With HISS, we obtain for orthorhombic GeLi₂Te₃ (space group Imm2) a computed band gap of 0.88 eV.